SiBrCH3* on Si-terminated t-MoSi2(112) was studied in optB88-vdW//rev-vdW-DF2 (remark: the same calculation in rev-vdW-DF2 missed its lab check), where its E_form using CH4, SiH4, HBr and H2 gases as references equals -1.42 eV. OH on F-precovered Ir(111) (11.6 F/nm²) (1.03 nm² cell) was studied in RPBE//rev-vdW-DF2 (remark: the same calculation in rev-vdW-DF2 missed its lab check on clean surfaces), where its E_f (vs. H2O(g), H2(g)) equals 0.33 eV and its ΔE_ads relative to the clean surface (positive = weaker adsorption) equals -0.34 eV.